Calculated properties

formula & space group & case & method & remark & result \\
\hline
Ti-substituted Hf$_{0.5}$Zr$_{0.5}$O$_2$ with the tetragonal P42/nmc structure and an Ti cation fraction of 12.5% & - & fully relaxed Hf$_{14}$Zr$_{14}$Ti$_4$O$_{64}$ supercell, one special quasi-random structure & r2SCAN+rVV10 & the tetragonal cell is distorted, and is tetragonal only on average & average Born effective charge of Ti 5.27 e; average Born effective charge of Hf 5.33 e; average Born effective charge of Zr 5.41 e; average Born effective charge of O -2.68 e \\
monolayer MoS$_2$ with 11.5 × 10¹⁴ cm⁻² of its sulfur atoms replaced by fluorine & - & A = 1.40 nm² per surface cell & HSE06//r2SCAN+rVV10 & - & valence band maximum of the slab relative to vacuum -5.78 eV; E$_{LUMO}$ − E$_{vac}$ of the slab -3.90 eV \\
H interstitial (H_i) near the interface, nitrided SiO$_2$ on 4H-SiC polar faces & - & Si-face 4H-SiC(0001) with nitrided SiO$_2$, in the amorphous SiO$_2$ 1.1 Å from interface 1, coordinated to 1 C at charge +2 and 1 Si at charge -1 & DFT-r2SCAN & one site in one model; the same calculation in HSE06 missed its lab check & effective electron correlation energy, U_eff, of the defect in charge state 0 0.32 eV \\
C & Fd$\bar{3}$m & substitutional S atom (SC), charge state 0, 1×10²⁰ defects per cm³ & r2SCAN + T-matrix and Boltzmann transport & this method missed its lab check & mean phonon-defect scattering rate τ⁻¹ at 4 THz from the force-constant perturbation V$_K$ alone 2.0 ns⁻¹; mean phonon-defect scattering rate τ⁻¹ at 6 THz from the force-constant perturbation V$_K$ alone 17 ns⁻¹; mean phonon-defect scattering rate τ⁻¹ at 8 THz from the force-constant perturbation V$_K$ alone 170 ns⁻¹; mean phonon-defect scattering rate τ⁻¹ at 12 THz from the force-constant perturbation V$_K$ alone 250 ns⁻¹; mean phonon-defect scattering rate τ⁻¹ at 16 THz from the force-constant perturbation V$_K$ alone 160 ns⁻¹; mean phonon-defect scattering rate τ⁻¹ at 24 THz from the force-constant perturbation V$_K$ alone 110 ns⁻¹ \\
InGaZnO$_4$ (amorphous) & - & O atom (bonded to 2 In and 1 Ga; 3.01 Å from the defect) at interstitial H (charge -1; as H on metal; nearest metals In at 1.8 Å, Zn at 2.0 Å, Ga at 2.9 Å, Ga at 3.0 Å and Ga at 3.2 Å) & HSE06 on r2SCAN geometries & such values missed their lab check; a learned potential made the glass; usually not the lowest form at this charge; includes a lasting rearrangement of the glass & ¹⁷O quadrupole coupling C_Q (eQV_zz/h) 5.83 MHz \\
formation of [MoO$_2$(C$_6$H$_5$O$_2$)(OH)(H$_2$O)] and H$_2$O from [MoO$_2$(OH)$_2$(H$_2$O)] and C$_6$H$_6$O$_2$ in aqueous solution & - & ligand, in any protonation state: catecholate & r2SCAN-D4/SMD//B3LYP-D4 with 12 explicit outer waters & not checked against measurements, and ωB97M-V/SMD's mean absolute error on binding constants is 1.8 log units & log K$_{eq}$ at 25 °C 7.4 \\
the reaction CH3NCH* → CH2NCH* + H* on Si-terminated NiSi2(111) & - & - & harmonic transition-state theory on rev-vdW-DF2 & this method missed its lab check on barriers & base-10 logarithm of the forward reaction rate constant in s⁻¹ at 200 °C 2.2; base-10 logarithm of the forward reaction rate constant in s⁻¹ at 300 °C 4.0; base-10 logarithm of the forward reaction rate constant in s⁻¹ at 400 °C 5.2 \\
Pt$_5$ZnP & P4/mmm & geometry optimized at the r²SCAN level & PBEsol + Boltzmann transport with a constant relaxation time & the same calculation in r2SCAN missed its lab check on Hall coefficients for a constant mean free path & ordinary R$_H$ at 295 K (H ∥ a, low-field limit, negative if electron-like) 4.97 ×10⁻¹⁰ m³/C; low-field ordinary Hall coeff. (295 K, B ∥ c, n-type negative) 2.27 ×10⁻¹⁰ m³/C; orientation-averaged normal Hall coefficient at 295 K (low field, negative for n-type conduction) 4.07 ×10⁻¹⁰ m³/C \\